{"compound": "GaPSeS₃", "space_group": "#1", "system": "N-on-Se substitution (N_Se)", "method": "HSE06 hybrid DFT", "remark": "further charges may be stable", "trap level E_t − E_v (+/0) [eV]": 0.12, "trap depth E_c − E_t (+/0) [eV]": 3.01, "trap level E_t − E_v (0/−) [eV]": 0.62, "trap depth E_c − E_t (0/−) [eV]": 2.52}
{"compound": "Sc3Ag4", "space_group": "I4/mmm", "system": "(110) surface, ending in Sc3Ag4 over Sc3Ag4", "method": "r2SCAN meta-GGA", "isotropic surface stress f (tensile positive) [N/m]": 1.0}